Computed values

gaseous SnCl2(CO), name: carbonyldichlorotin by ωB97M-V//ωB97X-D3(BJ) -> positive-ion energy change on relaxing from the neutral's geometry -0.43 eV, anion ΔE_relax (neutral geometry → loosely bound fragments) -0.74 eV
gaseous GeCl3(OAc), name: (acetato)trichlorogermane by ωB97M-V//ωB97X-D3(BJ) -> positive-ion energy change on relaxing from the neutral's geometry -0.71 eV, energy change of the anion on relaxation from the neutral geometry -1.59 eV
gaseous Ta(NMe2)4, name: tetrakis(dimethylamido)tantalum by ωB97M-V//ωB97X-D3(BJ) -> positive-ion energy change on relaxing from the neutral's geometry -0.78 eV
gaseous HfCl4(NCMe), name: (acetonitrile)tetrachlorohafnium by ωB97M-V//ωB97X-D3(BJ) -> positive-ion energy change on relaxing from the neutral's geometry -1.12 eV, energy change of the anion on relaxation from the neutral geometry -0.88 eV
gaseous Ru(acac)2, name: bis(acetylacetonato)ruthenium by ωB97M-V//ωB97X-D3(BJ) -> positive-ion energy change on relaxing from the neutral's geometry -0.31 eV, energy change of the anion on relaxation from the neutral geometry -0.02 eV
gaseous (SiMe2O)3, name: hexamethylcyclotrisiloxane by ωB97M-V//ωB97X-D3(BJ) -> positive-ion energy change on relaxing from the neutral's geometry -0.49 eV
gaseous SiF3(OtBu), name: (tert-butoxy)trifluorosilane by ωB97M-V//ωB97X-D3(BJ) -> positive-ion energy change on relaxing from the neutral's geometry -0.96 eV
gaseous RhF, name: rhodium monofluoride by ωB97M-V//ωB97X-D3(BJ) -> positive-ion energy change on relaxing from the neutral's geometry -0.16 eV
gaseous SeOCl, name: chlorooxoselenium by ωB97M-V//ωB97X-D3(BJ) -> positive-ion energy change on relaxing from the neutral's geometry -0.18 eV
gaseous BH(NEtMe), name: (ethylmethylamido)hydridoboron by ωB97M-V//ωB97X-D3(BJ) -> positive-ion energy change on relaxing from the neutral's geometry -1.27 eV
gaseous SiEt2Cl2, name: dichlorodiethylsilane by ωB97M-V//ωB97X-D3(BJ) -> positive-ion energy change on relaxing from the neutral's geometry -0.66 eV
gaseous SiHFBrI, name: bromofluoroiodosilane by ωB97M-V//ωB97X-D3(BJ) -> positive-ion energy change on relaxing from the neutral's geometry -0.38 eV